Calculated properties

| Compound | Symmetry | Functional | Result |
|---|---|---|---|
| C$_{8}$H$_{16}$N$_{4}$O$_{5}$ | P2$_{1}$ | r²SCAN+rVV10 | electron density-of-states effective mass 17 mₑ; effective density of states in the conduction band at 300 K 1.8e+21 per cm³; CB1–CB2 separation 0.00 eV; hole mass 5.9 mₑ; valence-band density-of-states effective mass 5.1 mₑ; effective density of states for holes at T = 300 K 2.9e+20 per cm³ |
| YAcO2Se | P4mm, tetragonal | r²SCAN | electron density-of-states effective mass 1.2 mₑ; effective density of states in the conduction band at 300 K 3.5e+19 per cm³; CB1–CB2 separation 1.50 eV; hole mass 1.1 mₑ; valence-band density-of-states effective mass 2.5 mₑ; effective density of states for holes at T = 300 K 9.9e+19 per cm³ |
| VLiCl$_{3}$ | C2/m | r²SCAN+U | electron density-of-states effective mass 11 mₑ; effective density of states in the conduction band at 300 K 9.7e+20 per cm³; energy offset of the next same-spin conduction band 0.10 eV; hole mass 18 mₑ; valence-band density-of-states effective mass 20 mₑ; effective density of states for holes at T = 300 K 2.2e+21 per cm³ |
| PaBrCl$_{4}$ | Pnnm | r²SCAN+rVV10 | electron density-of-states effective mass 40 mₑ; effective density of states in the conduction band at 300 K 6.3e+21 per cm³; CB1–CB2 separation 0.00 eV; hole mass 5.1 mₑ; valence-band density-of-states effective mass 7.1 mₑ; effective density of states for holes at T = 300 K 4.7e+20 per cm³ |
| C16H16CuN4O8 | P-1 | r²SCAN+rVV10 | electron density-of-states effective mass 11 mₑ; effective density of states in the conduction band at 300 K 9.4e+20 per cm³; energy offset of the next same-spin conduction band 0.36 eV; absolute energy difference between the majority- and minority-spin conduction band edges 0.38 eV; hole mass 8.7 mₑ; valence-band density-of-states effective mass 8.2 mₑ |
| Na5MnI8 | Cmmm | r²SCAN+U+rVV10 | electron density-of-states effective mass 4.3 mₑ; effective density of states in the conduction band at 300 K 2.3e+20 per cm³; energy offset of the next same-spin conduction band 4.25 eV; absolute energy difference between the majority- and minority-spin conduction band edges 3.01 eV; hole mass 7.5 mₑ; valence-band density-of-states effective mass 5.9 mₑ |
| C21H12OS2 | P2/c | r²SCAN+rVV10 | electron density-of-states effective mass 2.1 mₑ; effective density of states in the conduction band at 300 K 7.4e+19 per cm³; CB1–CB2 separation 0.55 eV; hole mass 4.8 mₑ; valence-band density-of-states effective mass 3.9 mₑ; effective density of states for holes at T = 300 K 1.9e+20 per cm³ |
| vacancy-ordered double perovskite NbCs$_{2}$Cl$_{6}$ | - | r²SCAN+rVV10 | electron density-of-states effective mass 5.1 mₑ; effective density of states in the conduction band at 300 K 2.9e+20 per cm³; energy offset of the next same-spin conduction band 0.00 eV; absolute energy difference between the majority- and minority-spin conduction band edges 0.44 eV; hole mass 11 mₑ; valence-band density-of-states effective mass 11 mₑ |
| Cr$_{2}$Ba$_{2}$CsF$_{11}$ | I4/mmm | r²SCAN+U | electron density-of-states effective mass 4.4 mₑ; effective density of states in the conduction band at 300 K 2.3e+20 per cm³; energy offset of the next same-spin conduction band 0.21 eV; valence-band density-of-states effective mass 28 mₑ; effective density of states for holes at T = 300 K 3.7e+21 per cm³; E(VB) − E(VB−1) in the spin channel of the valence-band maximum 0.00 eV |
| PuBaCsCl$_{6}$ | P$\bar{3}$1c | r²SCAN+rVV10 | electron density-of-states effective mass 18 mₑ; effective density of states in the conduction band at 300 K 1.9e+21 per cm³; energy offset of the next same-spin conduction band 0.00 eV; absolute energy difference between the majority- and minority-spin conduction band edges 1.64 eV; valence-band density-of-states effective mass 23 mₑ; effective density of states for holes at T = 300 K 2.7e+21 per cm³ |
| InK$_{2}$CsO$_{3}$ | C2/m | r²SCAN | electron density-of-states effective mass 0.44 mₑ; effective density of states in the conduction band at 300 K 7.3e+18 per cm³; CB1–CB2 separation 2.42 eV; hole mass 13 mₑ; valence-band density-of-states effective mass 15 mₑ; effective density of states for holes at T = 300 K 1.4e+21 per cm³ |
| K3CuGe4 | Pmmn | r²SCAN | electron density-of-states effective mass 0.84 mₑ; effective density of states in the conduction band at 300 K 1.9e+19 per cm³; CB1–CB2 separation 0.00 eV; hole mass 0.52 mₑ; valence-band density-of-states effective mass 2.5 mₑ; effective density of states for holes at T = 300 K 1e+20 per cm³ |
| C10H17N5O5 | P21 | r²SCAN+rVV10 | electron density-of-states effective mass 6.0 mₑ; effective density of states in the conduction band at 300 K 3.7e+20 per cm³; CB1–CB2 separation 0.01 eV; hole mass 3.5 mₑ; valence-band density-of-states effective mass 9.0 mₑ; effective density of states for holes at T = 300 K 6.7e+20 per cm³ |
| PdZnSr$_{2}$O$_{5}$ | Cmc2$_{1}$ | r²SCAN | electron density-of-states effective mass 3.3 mₑ; effective density of states in the conduction band at 300 K 1.5e+20 per cm³; CB1–CB2 separation 0.32 eV; hole mass 2.4 mₑ; valence-band density-of-states effective mass 2.7 mₑ; effective density of states for holes at T = 300 K 1.1e+20 per cm³ |
| HfFeAcO$_{5}$ | C2/c | r²SCAN+U | electron density-of-states effective mass 15 mₑ; effective density of states in the conduction band at 300 K 1.5e+21 per cm³; energy offset of the next same-spin conduction band 0.00 eV; hole mass 4.6 mₑ; valence-band density-of-states effective mass 6.7 mₑ; effective density of states for holes at T = 300 K 4.3e+20 per cm³ |
| Ni3Se4O10Cl2 | C2/m | r²SCAN+U | electron density-of-states effective mass 8.1 mₑ; effective density of states in the conduction band at 300 K 5.8e+20 per cm³; energy offset of the next same-spin conduction band 0.00 eV; absolute energy difference between the majority- and minority-spin conduction band edges 0.09 eV; hole mass 1.8 mₑ; valence-band density-of-states effective mass 1.6 mₑ |